rhombohedral BaAu₄Sb₂ (barium gold antimonide) [R3̄m] by hybrid DFT (HSE06) (remark: doubtful: it includes the strain energy of another functional's geometry) → formation energy -0.4 eV per atom
hexagonal NbMo₃S₂Se₆ [P6̄m2] by MS0 (remark: doubtful: it includes the strain energy of another functional's geometry) → formation energy -0.7 eV per atom
Ba2BiI [R-3m] by DFT (r2SCAN) → formation energy -1.7 eV per atom
monoclinic PdInF₆ (palladium indium fluoride) [P2/c] by DFT (r2SCAN) → formation energy -2.1 eV per atom